Simulation summary

A pair made of Be on the Si site and Mg on the Si site in 4H-SiC (at two h-type Si lattice sites, spin moment 1 μB in the -1 charge state and 0 μB in the -2 charge state, the -2 state being metastable rather than the lowest-energy form) was studied in HISS + one-dimensional multiphonon theory with HSE06 coupling (remark: the spin is unsure; from an extrapolated curve; other routes probably dominate; such values missed their lab check badly, and real capture can be far faster), where its direct multiphonon-emission cross section for valence-band hole capture at room temperature, q = -2 equals 4.4e-16 cm².
Ir(EtCp)(chd) adsorbed on Ir(100) (chd: 1,3-cyclohexadiene) was studied in optB88-vdW//rev-vdW-DF2 (remark: the same calculation in rev-vdW-DF2 missed its lab check on binding energies; an adsorbed state has a lower form, perhaps behind a barrier), where its Gibbs free energy change on adsorption (harmonic) at 200 °C and 10 Pa equals -0.33 eV, its Gibbs free energy change on adsorption (harmonic) at 300 °C and 10 Pa equals -0.05 eV and its Gibbs free energy change on adsorption (harmonic) at 400 °C and 10 Pa equals 0.23 eV.
Within r2SCAN+rVV10, the etch step (*Ge)(*GeH)2GeBr + HBr(g) → (*Ge)(*GeH)GeBr2 + *GeH2 (HBr breaking the Ge-Ge chain bond) on Ge(110) with a monolayer of H (one on each outermost Ge atom) (1.36 nm² slab model) is found to have a ΔE_ZPE of adsorption into the pre-reaction state of 0.03 eV and a zero-point energy correction to the reaction energy relative to the separated reactants of 0.05 eV.
Si on Al's site next to Zr on Al's site in wurtzite AlN in P63mc (charge +1, spin 1/2, about C1 symmetry, nucleus: Si with 4 N at 1.73 to 1.79 Å, part of the defect, 3.25 Å from the atom with the most spin) was studied in PBEsol on HSE06 geometries, where its spin density integrated over the atom's Voronoi cell equals 0.015 electrons.
An ordered monolayer of the phosphonic acid C10H6F17O3P (R-PO(OH)2 → RPO3H* + ½ H2, R = 1H,1H,2H,2H-perfluorodecyl) on clean NiAl(110) surface (coverage 2.47 molecules nm⁻², 2 per surface cell) was studied in optB88-vdW on rev-vdW-DF2 geometries (remark: not checked against measurements), where its reaction energy per molecule relative to the uncoated surface and gas-phase molecules (negative = favorable) equals -3.46 eV.
an adatom of H on free-standing monolayer ZrNCl (β) was studied in dielectric-dependent range-separated hybrid r2SCAN (remark: depends on the cell's size; the same atoms are lower as another defect; such values missed their lab check), where its charge-state transition level (1+/0) referenced to the VBM equals 2.91 eV, its charge-state transition level (1+/0) under the CBM equals 0.97 eV, its (+1/0) charge transition level relative to the vacuum level equals -5.06 eV, its charge-state transition level (0/1-) referenced to the VBM equals 3.57 eV, its charge-state transition level (0/1-) under the CBM equals 0.31 eV and its (0/-1) charge transition level relative to the vacuum level equals -4.40 eV.
An ordered monolayer of the phosphonic acid C8H19O3P (R-PO(OH)2 → RPO3H* + ½ H2, R = octyl) on bare Re(0001) substrate (coverage 5.08 molecules nm⁻², 1 per surface cell) was studied in rev-vdW-DF2 (remark: this kind of calculation missed its lab check; such tilts were far too large), where its tail-group tilt (from surface normal) equals 33 deg.
An O atom (of a hydroxyl; neighbours Ga at 1.86 Å (which has 4 O), Zn at 2.07 Å (5 O); H at 0.969 Å; 0.97 Å from the defect) at interstitial H (charge -1; as a hydroxyl; nearest metals Ga at 2.3 Å, Zn at 2.5 Å, Zn at 3.0 Å, In at 3.2 Å and Zn at 3.4 Å) in amorphous In-Ga-Zn oxide (In:Ga:Zn = 1:3:2) was studied in r2SCAN ΔSCF (remark: a learned potential made the glass; metals trap two of the electrons, and in HSE06 such forms are almost never as stable as charge +1; without the cell's charged background, about 0.2 eV higher per unit of positive charge), where its O 1s core-level shift (CLS) from the mean O binding energy in the pristine film equals 1.88 eV.
Fe in an interstitial position in alpha-Al2O3 (spin magnetic moments of 2 and 1 μB in charge states +4 and +3, respectively) was studied in HSE (remark: an unsure charge correction), where its configuration coordinate displacement ΔQ for the +4/+3 transition equals 0.97 amu^½ Å and its largest single-atom relaxation between charge states +4 and +3 equals 0.06 Å.
A pair made of Mg on the Ti site and an O vacancy in rutile TiO2 in P4_2/mnm, tetragonal (charge -1, spin 1/2, about C1 symmetry, nucleus: Ti with 6 O at 1.91 to 2.03 Å, 3.53 Å from the atom with the most spin, mean of 2 alike) was studied in DD-PBE0 on HSE06 geometries (remark: hardly checked against measurements for such a metal; the orbital term is left out, and may be large), where its A_dip(⁴⁷Ti) (A∥ = A_iso + 2A_dip) equals -0.41 MHz.
the gas-phase ion-pair formation e⁻ + SnCl2(NMe2) → SnCl2⁻ + NMe2⁺ (rearranged) + e⁻ was studied in CCSD(T)//ωB97X-D3(BJ) (remark: not checked against measurements), where its minimum energy thermochemically required for the reaction at 0 K equals 5.20 eV.
Within r2SCAN+rVV10, the band of the symmetric Mo-C stretch of C bonded to two C and two Mo (mixed with the symmetric Mo-C stretch of CH bonded to two C and two Mo; skeletal bend at CH bonded to two C and two Mo; one mode per cell) at the reacting site after the step C5H5* → C5H4* + H* (earlier: Cp is adsorbed alone) on adsorbate-free Mo(110) (A_cell = 1.1 nm²) (remark: the product may have lower forms) is found to have an average length of the stretching bonds of 2.296 Å, a Cartesian interatomic force constant along the bond of 4.8 eV/Å² and a relative contribution of the named vibration to the band of 34 %.
A Zr atom (bonded to 3 N and 5 C, and to N of the surface) of intact adsorbed ZrCp(NMe2)3 on clean c-TaN(100) with a distorted structure (areal coverage of 0.65 per square nanometer) was studied in PBEsol ΔSCF on r2SCAN+rVV10 geometries (remark: its lab check passed, but had no case like this; the thin slab distorts; the surface is metastable, as it has a lower form; the slab is probably too thin, so it may be 0.4 eV off; its calibration, in a metal, may not carry over; less sure for a transition metal in a compound), where its Zr 3d5/2 BE (vs. E_F, one-point calibration to experiment) equals 180.40 eV.
cubic SrTiO3 (Pm-3m) with Ce on 3.7% of the Ti sites (6.2×10²⁰ cm⁻³) (periodic array of neutral dopants, at the undoped r2SCAN lattice, no spin-orbit coupling) was studied in TASK on r2SCAN geometries (remark: not checked against measurements; forms that distort the whole host were lower), where its number of free carriers per dopant atom in the host bands equals 0.00.
Within LAK on r2SCAN geometries, an O atom (neighbours Ga at 1.78 Å (which has 3 O), In at 2.07 Å (6 O), In at 2.22 Å (6 O); H at 2.26 Å; 1.92 Å from the defect) at an O vacancy with one H 3.9 Å away (charge 0; as H on metal; the missing O was bonded to 1 In and 2 Ga; the metals nearest to the vacant site are Ga at 1.4 Å, In at 2.2 Å, In at 2.5 Å, In at 2.6 Å and In at 3.6 Å) in amorphous InGaO_x (In/Ga = 3/1) (remark: a learned potential made the glass; this form is never the stable one in HSE06) is found to have a s-orbital spin population in the atom's PAW sphere of 0.004 electrons and a n_p↑ − n_p↓ within the atomic PAW sphere of 0.097 electrons.
a zero-bias junction of FE Hf0.5Zr0.5O2(001) (Pca2_1) with O-terminated IrO2(100) on both sides (8 cation planes thick, ordered alloy, rutile IrO2 strained to fit the film, abrupt single-domain model, polarization counted from cubic fluorite, with 1/2 O added and 1/2 H added for each outermost cation at its top interface, polarized toward the top interface) was studied in LDA on r2SCAN+rVV10 geometries (remark: not checked against measurements; sensitive to spin), where its out-of-plane electric field E_film (negative if opposed to the polarization P) equals 0.7 MV/cm.
The band of the O-H stretch of weakly hydrogen-bonded OH bonded to Si (the higher in wavenumber of 2 such; 2 modes per cell) at the reacting site before the step O-H* + HfCp2Me2 → O-Hf(C5H5)2Me* + CH4 on SiO2(101) (α-cristobalite, 4.9 single silanols/nm²) (A_cell = 1.6 nm²) was studied in rev-vdW-DF2 (remark: such values missed their lab check in r2SCAN+rVV10), where its intensity-weighted mean harmonic frequency equals 3621 cm^-1.
Within HSE06 on r2SCAN+rVV10 geometries, Al-substituted wurtzite ZnO (cation-site fraction 8.33%) with compensating cation vacancies (cation-site fraction 4.17%) (zero stress, single Zn42Al4O48 SQS, lowest-energy unconstrained switching path found, 48 f.u. reversed) (remark: not checked against measurements) is found to have a transition-state energy for polarization switching, relative to the initial polar state of 39.5 meV per formula unit.
AlI3 adsorbed on Al-terminated γ-TiAl(110) precovered with 4.4 N(CH3)2 per nm² (1.37 nm² cell) was studied in rev-vdW-DF2 (remark: the surface itself rearranges; the layer rearranges into a higher form than its reference, and a lower one may exist), where its shortest adsorbate-to-substrate I–Al bond distance equals 3.05 Å and its longest Al-I bond length in the adsorbate equals 2.58 Å.
Within RPBE//rev-vdW-DF2, the Al(N(CH3)2)3Cl adsorbate on the (110) face of RuAl terminated by aluminum and ruthenium (remark: the same calculation in rev-vdW-DF2 missed its lab check) is found to have an energy of formation from Al(s), CH4(g), NH3(g), HCl(g) and H2(g) of 5.31 eV.
Within r²SCAN, migration of the Pt interstitial in c-BAs (path: the lowest for long-range travel, charge 0) (remark: it may have changed its form; not checked against measurements) is found to have an E_m under [110] uniaxial stress at +1% strain (most favourable orientation) of 1.041 eV.
Within harmonic transition-state theory on optB88-vdW//rev-vdW-DF2, SiH3N(CH3)2* → N(CH3)2* + SiH3* on tetragonal MoSi2(112) (Si-terminated) with 14.5 F/nm² preadsorbed (lateral cell area: 1.24 nm²) (remark: the same calculation in rev-vdW-DF2 missed its lab check on clean surfaces' barriers; the layer has a lower arrangement that the search missed; the barrier may be too high, as the path starts above the reactants' lowest state; the surface itself rearranges; the layer rearranges into a higher form than its reference, and a lower one may exist; may include a further rebuilding of the surface; may be too fast, as any rise to the separated fragments isn't counted) is found to have a log10 of the reactive sticking probability at 300 °C, assuming no blocking by the layer of -24.3.
Within harmonic transition-state theory on r2SCAN+rVV10//rev-vdW-DF2, the reaction Si2H6* → SiH3SiH2* + H* on Si-terminated PtSi(011) (axes b < a < c) precovered with 4.4 PF3 per nm² (1.58 nm² cell) (remark: the same calculation in rev-vdW-DF2 missed its lab check on clean surfaces' barriers; the layer has a lower arrangement that the search missed; the barrier may be too high, as the path starts above the reactants' lowest state; counts from the reactant's rearranged layer; the top may be too high, as its layer is in a higher form than the reactant's; the search may have missed a lower arrangement of the layer) is found to have a log10 of the reactive sticking probability at 300 °C, assuming no blocking by the layer of -12.3.
Within r2SCAN ΔSCF, an O atom (neighbours Zn at 1.93 Å (which has 4 O), Zn at 2.04 Å (4 O), Zn at 2.07 Å (4 O), In at 2.18 Å (5 O)) in amorphous InZnO_x (In/Zn = 1/5) (quenched structure 3, no defects) (remark: not checked against measurements; a learned potential made the glass) is found to have an O 1s core-level shift (CLS) from the mean O binding energy in the pristine film of -0.41 eV.
the NiSi(010) surface step SiHCl3(ad) → SiCl3(ad) + H(ad) (Ni/Si-terminated, cell edges b < a < c) was studied in rev-vdW-DF2 (remark: this method missed its lab check), where its E_a from the adsorbed reactant equals 0.01 eV and its apparent activation energy relative to the gas-phase reactant equals -1.01 eV.
Interstitial Zn at the Sb core of the 30° Shockley partial in AlSb in F-43m (Burgers vector 1/6⟨112⟩, line along ⟨110⟩, glide plane (111), core structure: glide set, with its core atoms paired along the line, one defect per 17.5 Å of line) was studied in r²SCAN (remark: this method missed its lab check in Si), where its binding energy to the dislocation (positive = attractive) at a Fermi level 0.14 eV above the VBM equals 1.16 eV and its binding energy to the dislocation (positive = attractive) at a Fermi level 0.78 eV above the VBM equals 1.41 eV.
Within HSE, a Si dangling bond (backed by three C) with added Br near the interface of SiO2 on the polar faces of 4H-SiC (0.8 Å into the 4H-SiC from interface 1, the Si face, (0001), of 4H-SiC against SiO2) (remark: one site in one model; its depth differs with its charge) is found to have an integrated spin density in charge state 0 of 0.00 μB, a minimum bond length at the Br atom (Br–Si bond), charge state 0 of 2.257 Å and an IAO atomic charge of Br for the defect in charge state 0 of -0.13 e.
A pair made of Al on the Ti site and H in an interstitial position in tetragonal SrTiO3 in I4/mcm, tetragonal (charge +1, spin 1/2, about C1 symmetry, nucleus: O with 1 Al at 1.89 Å, 1 Ti at 2.17 Å and 2 Sr at 2.67 to 2.81 Å, with the most spin) was studied in r2SCAN on HSE06 geometries (remark: some of the distortion may be the host's own; in a test radical the isotropic part was over 25% off the all-electron value), where its isotropic hyperfine interaction with the oxygen-17 nucleus equals -66.9 MHz and its axial component of the ¹⁷O hyperfine tensor, (A∥ − A_iso)/2 equals -72.4 MHz.
Within HSE06 on r2SCAN geometries, 1.56 at.% Mn-substituted Ge (Fd-3m, impurity density 6.8×10²⁰ cm⁻³) (neutral dopants arranged periodically, fixed undoped r2SCAN cell, without spin-orbit interaction, E_c evaluated at L) (remark: not checked against measurements; the band edge that is followed isn't the host's outermost in this method) is found to have a calculated band gap E_g of the undoped host of 0.734 eV.
Within TASK, interstitial O near the interface of amorphous Al2O3 on amorphous InGaZn4O7 (5.1 Å into the amorphous Al2O3 from interface 1, bonded to 3 Al at charge 0, bonded to 3 Al at charge -2) (remark: one site in one model; the defect moves or rebonds away from this site; not converged with the cell's size; the same calculation in HSE06 missed its lab check) is found to have an effective correlation energy U for defect charge q = -1 of 0.52 eV.
Na diffusing by the vacancy mechanism in hexagonal TaB2 (tantalum boride) in P6/mmm, hexagonal (on the Ta sublattice, in a pair with one Ta vacancy) was studied in r²SCAN (remark: a structure wasn't relaxed in its final electronic state), where its Bader charge on Na in the most stable configuration equals 0.79 e, its magnetic moment of Na in the lowest-energy state equals 0 μB, its defect-induced volume change upon relaxation, lowest-energy state equals -3.9 Å3, its closest Na-B contact in the lowest-energy structure equals 2.43 Å and its closest Na-Ta contact in the lowest-energy structure equals 3.09 Å.
A C atom (bonded to 3 H and C; one of 2 alike) of intact adsorbed iPrOH on adsorbate-free Pd(111) (areal coverage of 0.95 per square nanometer) was studied in r2SCAN+rVV10, where its smallest bonded C–H distance equals 1.09 Å, its maximum bond distance r_max(C–H) equals 1.10 Å, its C–C bond length equals 1.51 Å and its vertical position with respect to the top non-H surface atom prior to adsorption equals 3.2 Å.